DFT results

According to r2SCAN, Mn₆V₃C in I4/mmm (non-spin-polarized) has a ρ of 7.61 g/cm³, a cohesive energy (E_coh) of 4.01 eV per atom and a DOS at EF of 0.977 per eV per atom.

At the r²SCAN+rVV10 level, NiAs-type palladium antimonide shows a ρ of 9.31 g/cm³, a cohesive energy (E_coh) of 4.05 eV per atom and a DOS at EF of 0.399 per eV per atom. In the lab, it shows a density of 9.37 g/cm³ (sudburyite, directly measured).

At the r²SCAN+rVV10 level, LaSc2NbS6 in P-1 (no spin) shows a ρ of 4.09 g/cm³, a cohesive energy (E_coh) of 5.80 eV per atom and a DOS at EF of 0.196 per eV per atom.

According to r²SCAN+rVV10, GaScTe₂Se in Cmc2₁ has a ρ of 5.13 g/cm³, a formation energy ΔEcp relative to the most competing phases of 40 meV per atom and a cohesive energy (E_coh) of 4.04 eV per atom.

At the PBEsol level, TiAlFeSrN₂ in P2₁/m shows a ρ of 4.81 g/cm³, a formation energy ΔEcp relative to the most competing phases of 166 meV per atom and a DOS at EF of 0.28 per eV per atom.

At the r2SCAN level, SrInRhO4 in P2/c shows a ρ of 5.99 g/cm³ and a cohesive energy (E_coh) of 4.88 eV per atom.

At the r2SCAN level, NiSrC in P-1 shows a ρ of 4.66 g/cm³, a formation energy ΔEcp relative to the most competing phases of 10 meV per atom, a cohesive energy (E_coh) of 4.83 eV per atom and a DOS at EF of 0.26 per eV per atom.

According to HSE06+D3, CoCu₂Se₃ in Cc has a ρ of 5.83 g/cm³.

At the r²SCAN+rVV10 level, ZnAg₄S₃ in P1 shows a ρ of 6.51 g/cm³, a formation energy ΔEcp relative to the most competing phases of 68 meV per atom and a cohesive energy (E_coh) of 3.21 eV per atom.

At the r²SCAN+U level, NiBF6 in P-1 shows a ρ of 3.36 g/cm³ and a formation energy ΔEcp relative to the most competing phases of 33 meV per atom.

According to r2SCAN, Be₃Mn in I4/mmm has a ρ of 4.05 g/cm³, a cohesive energy (E_coh) of 3.74 eV per atom and a DOS at EF of 0.13 per eV per atom.

At the r2SCAN level, sillimanite (Al2SiO5) in Pnma shows a ρ of 3.24 g/cm³, a formation energy ΔEcp relative to the most competing phases of -1 meV per atom and a cohesive energy (E_coh) of 6.46 eV per atom. Experimentally, it has a density of 3.24 g/cm³ (sillimanite, specific gravity).

At the r²SCAN+rVV10 level, CoAg₄S₃ in Cc shows a ρ of 6.39 g/cm³, a formation energy ΔEcp relative to the most competing phases of 94 meV per atom and a cohesive energy (E_coh) of 3.51 eV per atom.

According to r2SCAN, Zn₃Ge₃N₄ in P1 has a ρ of 6.08 g/cm³, a formation energy ΔEcp relative to the most competing phases of 59 meV per atom, a cohesive energy (E_coh) of 3.73 eV per atom and a DOS at EF of 0.04 per eV per atom.

According to r2SCAN, SnAg₂Sc in P3m1 has a ρ of 7.68 g/cm³, a formation energy ΔEcp relative to the most competing phases of 20 meV per atom, a cohesive energy (E_coh) of 3.61 eV per atom and a DOS at EF of 0.23 per eV per atom.

According to r²SCAN+rVV10, boron bismuthide in P-1 has a ρ of 8.32 g/cm³, a formation energy ΔEcp relative to the most competing phases of 51 meV per atom, a cohesive energy (E_coh) of 4.37 eV per atom and a DOS at EF of 0.11 per eV per atom.

According to r2SCAN, TaN in P-62m has a ρ of 14.25 g/cm³, a formation energy ΔEcp relative to the most competing phases of -108 meV per atom, a cohesive energy (E_coh) of 7.73 eV per atom and a DOS at EF of 0.08 per eV per atom. In the lab, it shows a density of 14.1 g/cm³ (hexagonal, directly measured, not X-ray density) and a cohesive energy of 7.8 eV per atom (hexagonal, atomization enthalpy at 298 K, thermochemical cycle).

At the r2SCAN level, Cu₂NiZr in C2/m shows a ρ of 8.39 g/cm³, a formation energy ΔEcp relative to the most competing phases of 66 meV per atom, a cohesive energy (E_coh) of 4.74 eV per atom and a DOS at EF of 0.49 per eV per atom.

According to r2SCAN, La2Mg3N4 in C2/m has a ρ of 4.72 g/cm³, a formation energy ΔEcp relative to the most competing phases of 200 meV per atom and a cohesive energy (E_coh) of 4.56 eV per atom.

According to r2SCAN, ThZnO₃ in Pnma has a ρ of 9.15 g/cm³, a formation energy ΔEcp relative to the most competing phases of 165 meV per atom and a cohesive energy (E_coh) of 6.19 eV per atom.

At the r²SCAN+U level, MgNiO2 in Fd-3m shows a ρ of 5.18 g/cm³.

At the r²SCAN+U level, Ga2GeO5 in Pmmn shows a ρ of 5.71 g/cm³. Experiment gives Ga2GeO5 (Pnnm) a density of 4.98 g/cm³.

According to PBEsol, Ru₃MnTc₃B₃ in P6₃mc has a ρ of 10.32 g/cm³ and a DOS at EF of 0.68 per eV per atom.

At the r²SCAN+rVV10 level, GaCdAsO in P-3 shows a ρ of 5.32 g/cm³, a formation energy ΔEcp relative to the most competing phases of 88 meV per atom and a cohesive energy (E_coh) of 3.51 eV per atom.

According to r²SCAN+rVV10, TaCO₄ in R-3m has a ρ of 4.82 g/cm³, a formation energy ΔEcp relative to the most competing phases of 79 meV per atom and a cohesive energy (E_coh) of 6.84 eV per atom.

At the r2SCAN level, CuCo₂Ge₃ in Pmc2₁ shows a ρ of 8.17 g/cm³, a formation energy ΔEcp relative to the most competing phases of 61 meV per atom, a cohesive energy (E_coh) of 4.17 eV per atom and a DOS at EF of 0.29 per eV per atom.

At the r2SCAN level, Ru₂VB in P-1 shows a ρ of 9.65 g/cm³, a formation energy ΔEcp relative to the most competing phases of 63 meV per atom, a cohesive energy (E_coh) of 6.26 eV per atom and a DOS at EF of 0.56 per eV per atom.

At the r²SCAN+rVV10 level, BiInNb₃ in I4mm shows a ρ of 8.99 g/cm³, a formation energy ΔEcp relative to the most competing phases of 131 meV per atom, a cohesive energy (E_coh) of 5.07 eV per atom and a DOS at EF of 0.55 per eV per atom.

At the r²SCAN+rVV10 level, Bi2Cu2Se5 in R-3m shows a ρ of 6.98 g/cm³.

According to r2SCAN, Zr3MnCuAs4 in P63mc has a ρ of 6.69 g/cm³, a formation energy ΔEcp relative to the most competing phases of 65 meV per atom, a cohesive energy (E_coh) of 4.89 eV per atom and a DOS at EF of 0.41 per eV per atom.

At the r²SCAN+rVV10 level, InSbSiSe₅ in P-1 shows a ρ of 5.01 g/cm³, a formation energy ΔEcp relative to the most competing phases of 12 meV per atom and a cohesive energy (E_coh) of 3.46 eV per atom.

According to r²SCAN+U, Tc₈Mn₃Cu₃Ca₂O₂₄ in Pmmm has a ρ of 6.15 g/cm³ and a formation energy ΔEcp relative to the most competing phases of 33 meV per atom.